DFT results

An ordered monolayer of the thiol C7H8S (R-SH → RS* + H*, R = benzyl, H* on a surface anion) on uncovered (110) surface of TiO2 with the rutile structure (2.61 molecules/nm², 1 per cell) was studied in BEEF-vdW on rev-vdW-DF2 geometries (remark: not checked against measurements; sensitive to the slab's thickness), where its energy of reaction per attached molecule starting from the unfunctionalised substrate and the gas (negative if downhill) equals -0.65 eV.

A Cl atom (bonded to Al, and to Cu of the surface; one of 2 alike) of intact adsorbed AlMeCl2 on clean Cu(111) (at a coverage of 1.14/nm²) was studied in PBEsol ΔSCF on r2SCAN+rVV10 geometries (remark: not checked against measurements), where its core-level Cl 2p3/2 binding-energy shift (relative to Cl bonded to Al in gaseous AlMeCl2, after adding the adsorbate-free surface's work function) equals -2.40 eV.

An In atom (bonded to 6 O at 2.16 to 2.24 Å) in amorphous InGaO_x (In/Ga = 2/1) (quenched sample no. 3, free of defects) was studied in r2SCAN with semicore states (remark: such values missed their lab check, which had only other elements; a learned potential made the glass), where its ¹¹⁵In NMR quadrupolar coupling parameter C_Q equals -85 MHz.

Within r2SCAN+rVV10, an O atom (bonded to H and Si, and to Rh of the surface) of intact adsorbed SiMe3(OH) on clean Rh(111) (at a coverage of 1.01/nm²) is found to have an O-H bond distance of 0.97 Å, an O-Si bond distance of 1.70 Å, an interatomic distance of the O-Rh bond (adsorbate to substrate) of 2.21 Å and a height relative to the topmost heavy atom of the surface before adsorption of 2.3 Å.

The band of the bend of SH bonded to Si and Zn (mixed with the rock of CH3 bonded to Si; the higher in wavenumber of 2 such; one mode per cell) at the reacting site after the step S-H* + SiMe3(NMe2) → S-SiMe3* + HNMe2 on zinc-blende ZnS(110) with 1 ML of H2S (one per surface Zn), one-third dissociated into SH and H (1.2 nm² supercell) was studied in PBEsol (remark: not checked against measurements; the product may have lower forms; rough, from few k-points), where its in-plane IR intensity per cell (x + y) equals 120 km/mol.

Within PBEsol, wurtzite AlN with Mg on 16.7% of the cation sites and Hf on 16.7% of the cation sites ((0001) film at +1% biaxial strain, one quasi-random Al32Mg8Hf8N48 cell, uniform polarization reversal through the layered hexagonal structure) (remark: not checked against measurements) is found to have an activation barrier for ferroelectric switching of 161.9 meV per formula unit, an end-point energy difference of the switching path (final minus initial) at fixed dopant arrangement of -6.3 meV per formula unit and a c-axis spontaneous polarization, half the polarization change on switching of 108.4 μC/cm2.

Ge-site vanadium in rutile GeO2 in P42/mnm (total spin moment of 0 μB in the +1 charge state and 1 μB in the 0 charge state) was studied in HSE06, where its offset ΔQ of the potential energy curve minima for charge states +1 and 0 equals 1.83 amu^½ Å and its largest atomic displacement between the +1 and 0 charge states equals 0.10 Å.

Within PBEsol, diffusion of the N_O-Vac_O complex in rock-salt MgO (path: the lowest for long-range travel, charge -1) (remark: a rival form or path lies close; not checked against measurements) is found to have a migration volume (positive if pressure raises the barrier) of 9.6 Å³, a strain derivative of the migration barrier for biaxial strain in the (001) plane (tensile positive), minimum over orientations of -227 meV/%, a highest slope of migration energy vs. tensile biaxial strain in the (001) plane among hop orientations of -81 meV/%, a smallest signed change in migration barrier per unit tensile strain over all orientations, uniaxial stress along [110] of -201 meV/% and a largest (most positive) strain coefficient of the migration energy among orientations, under uniaxial tension along [110] of -13 meV/%.

AbC CaB-stacked ZrSSe on SnSe2, with ZrSSe ordered S-Zr-Se from the bottom (stacking sequence read from the bottom up, capital letters denote anions, lattice-matched by strain) was studied in HSE06-D3(BJ) on r2SCAN+rVV10 geometries (remark: not checked against measurements; sensitive to the layer spacing, which this method didn't relax), where its stacking energy relative to AbC AbC equals 119.57 meV per unit cell.

a w-GaN(0001) capacitor with SrO-terminated SrVO3(001) electrodes under short-circuit boundary conditions (8 cation monolayers, cubic SrVO3 perovskite epitaxially strained to the film, atomically sharp interfaces, single domain) was studied in r2SCAN+rVV10 (remark: not checked against measurements; an electrode reconstructed; carriers spilled into the film in r2SCAN+rVV10, so barriers and fields reflect a pinned band edge, not the interface), where its Pz(mid-film structure) − Pz(layered hexagonal) at zero field equals 125.5 μC/cm2.

Within LAK on r2SCAN geometries, an O atom (bonded to 2 Ga and 1 Zn at 1.84 to 1.93 Å) in amorphous Ga-Zn oxide (Ga:Zn = 2:1) (defect-free, quenched sample 5) (remark: such values missed their lab check; a learned potential made the glass) is found to have a C_Q(¹⁷O) of 4.01 MHz.

A C atom (in C2H5; bonded to 2 H and C, and to Si of the surface) of reacted AlEt3 (split into C4H10AlF (with F from the slab, on F) and C2H5 (on Si)) on Si(100)-(2×1) with the dangling bond of every dimer atom saturated by one F (at a coverage of 0.85/nm²) was studied in r2SCAN+rVV10 (remark: other products may be lower), where its shortest C–H bond equals 1.09 Å, its length of the longest carbon–hydrogen bond equals 1.10 Å, its d_C-C equals 1.53 Å, its interatomic distance of the C-Si bond (adsorbate to substrate) equals 1.89 Å and its height relative to the topmost heavy atom of the surface before adsorption equals 0.3 Å.

Within r2SCAN, La on Hf's site next to Nb on Hf's site in monoclinic HfO2 in P21/c (charge 0) is found to have a Bader charge of one O atom 0.7 Å from the defect center of -1.19 e, a Bader charge of one O atom 2.4 Å from the defect center of -1.31 e, a mean Bader charge per atom for 2 O atoms lying 2.5 Å from the defect center of -1.29 e, a Bader charge of one Hf atom 2.8 Å from the defect center of 2.65 e, a Bader charge of one O atom 2.8 Å from the defect center of -1.34 e and a Bader charge of one O atom 2.9 Å from the defect center of -1.23 e.

Within r2SCAN molecular dynamics, the recoil ejection of Ru from the surface of initially bare Ru(0001), then modified (added O: 5.3 per nm²) (kick along the outward normal to the Ru atom, which has 9 Ru-Ru and 2 Ru-O bonds to the surface and lies 1.21 Å below the highest atom, 0.76 nm² cell at 0 K, one trajectory after a recoil of 11.19 eV) is found to have a restoring force on Ru at 13.1 fs of 4.88 eV/Å, a restoring force on Ru at 24.27 fs of 2.16 eV/Å, a restoring force on Ru at 38.78 fs of 2.05 eV/Å, a restoring force on Ru at 51.82 fs of 2.55 eV/Å, a restoring force on Ru at 69.2 fs of 2.36 eV/Å and a restoring force on Ru at 87.2 fs of 2.56 eV/Å.

Within r2SCAN, the (001) face of SiO2 in P42/mnm (rutile-type, stepped surface cut, in-plane cell 5.92 by 5.92 Å, slab 16.0 Å thick, for the O atom 1.39 Å under the outermost atom) (remark: may depend on the slab's thickness) is found to have a q_Bader of -1.60 e and a d_min(O-Si) of 1.606 Å.

Within r2SCAN, an Au interstitial defect (Au_i) in hafnon (HfSiO4) (remark: this charge state isn't settled) is found to have a net atomic charge of Au from Bader analysis, defect charge state -3 of -1.41 e, a net atomic charge of Au from Bader analysis, defect charge state -4 of -1.57 e and a net atomic charge of Au from Bader analysis, defect charge state -5 of -1.67 e.

Within r2SCAN, an In atom (bonded to 5 O; 3.89 Å from the defect) at interstitial H (charge -1; as a hydroxyl; nearest metals In at 2.4 Å, In at 2.5 Å, In at 2.7 Å, In at 2.9 Å and Ga at 3.2 Å) in amorphous indium gallium zinc oxide with an atomic ratio of In:Ga:Zn = 10:1:1 (remark: such values missed their lab check, which had only other elements; a learned potential made the glass; it may ionize in a larger cell; metals trap two of the electrons, and in HSE06 such forms are almost never as stable as charge +1; includes a lasting rearrangement of the glass) is found to have a ¹¹⁵In NMR quadrupolar coupling parameter C_Q of 340 MHz and an EFG asymmetry parameter η of 0.79.

Within r2SCAN on r2SCAN+rVV10 geometries, an O atom (bonded to H and O, and to Al of the surface) of intact adsorbed H2O2 on non-crystalline Al2O3 carrying 7.2 fluorine atoms per nm² of surface (at a coverage of 0.90/nm²) (remark: one small patch, and a learned potential made the glass; the surface is metastable, as it has a lower form; a bond of the surface opens; less sure, as electrons probably drifted into a level that the hole pulls down) is found to have a Q_Bader of O (final state, incl. core-hole charge) of -0.60 e and a Bader electron gain ΔN of the adsorbate in response to core ionization (overestimates the transferred charge) of 0.14.

A Cl atom (bonded to Hf, and to Ta of the surface) of intact adsorbed HfCl4 on Ta2O5 (amorphous, 4.7 surface OH per nm²) (at a coverage of 0.79/nm²) was studied in HSE06 ΔSCF on r2SCAN+rVV10 geometries (remark: not checked against measurements; one small patch, and a learned potential made the glass; the surface is metastable, as it has a lower form), where its Cl 2p3/2 core-level shift (CLS) from the line of Cl bound to Hf in gas-phase HfCl4 equals -2.77 eV.

Within rev-vdW-DF2//r2SCAN+rVV10, the reaction Ba* + 2 F* + TMEDA(g) → Ba vacancy + BaF2(TMEDA)(g) (TMEDA = tetramethylethylenediamine) at a top Ba atom (originally bonded to 7 F) on (111) BaF2 surface (surface unit cell of 1.48 nm²) (remark: not checked against measurements) is found to have an overall reaction energy, normalised to the number of atoms removed of 4.35 eV.

A Ga atom (neighbours O at 1.86, 1.88, 1.94 and 2.17 Å; H at 1.64 Å; nearest metal Ga at 3.00 Å; 1.64 Å from the defect) at an O vacancy holding one H (charge -1; as H on metal; the missing O was bonded to 1 In and 2 Ga; nearest metals In at 1.8 Å, Ga at 1.8 Å, Ga at 2.4 Å, Ga at 3.2 Å and Ga at 3.3 Å) in amorphous indium gallium zinc oxide with an atomic ratio of In:Ga:Zn = 1:4:1 was studied in r2SCAN (remark: not checked against measurements; a learned potential made the glass; metals trap two of the electrons, and in HSE06 such forms are almost never as stable as charge +1; without the cell's charged background, about 0.2 eV higher per unit of positive charge; with the core hole its sign may differ), where its initial-state Ga 1s core-level shift (CLS) from the mean Ga binding energy in the defect-free film equals -0.29 eV and its initial-state Ga 1s core-level shift (CLS) from the same atom's binding energy in the pristine structure equals 0.05 eV.

Within PBEsol ΔSCF on r2SCAN+rVV10 geometries, a C atom (in a molecule with no bond to the surface; bonded to 3 C and Ru; one of 3 alike) of intact adsorbed (2,4-dimethylpentadienyl)(ethylcyclopentadienyl)ruthenium on β-Si3N4(0001) with 6.0 NH2 and 6.0 NH per nm² (coverage 0.67 per nm²) (remark: its lab check passed, but had no case like this) is found to have a C 1s binding energy (referenced to the vacuum level of the adsorbate-free surface, calibrated to one measured line) of 289.76 eV.

The reaction Cu(CH3)* → Cu vacancy + Cu(CH3)(g) at a top Cu atom (originally bonded to 3 I) on CuI(110) (1.52 nm² cell) was studied in ωB97M-V//r2SCAN+rVV10 (remark: not checked against measurements; includes a rearrangement of the surface; the vacancy's form may be peculiar to r2SCAN+rVV10), where its energy to desorb the etch product equals 2.29 eV.

Within r2SCAN, a F interstitial defect (F_i) in MoC (molybdenum carbide) in P-6m2 (most stable position, F coordination: 3 Mo + 6 C) (remark: rough, from a coarse k-mesh) is found to have an Ω_rel of 10.0 Å³.